Simulation summary

Within r2SCAN+rVV10, a single Ir adatom on clean InAs(110) (remark: the adatom is metastable, as it's lower once it enters or rearranges the surface; it lies within the top layers, so is no ordinary adatom) is found to have an adatom–As bond length (shortest) at the most stable site of 2.55 Å, an adsorption height at the most stable site, measured from the clean surface's topmost atom of -0.62 Å, a Bader charge at the most stable site of -0.54 e and an absolute Hirshfeld spin moment of the adatom at its most stable site of 0.42 μ_B.